Calculated properties

cobalt diffusion along the (202̄1)[12̄10] symmetric tilt grain boundary in hexagonal close-packed ruthenium | RPBE (remark: the same calculation in r2SCAN missed its lab check) | Co–V pair migration energy along [12̄10] (Ru sites): 1.29 eV | Co–V pair migration energy along [101̄4̄] (Ru sites): 2.29 eV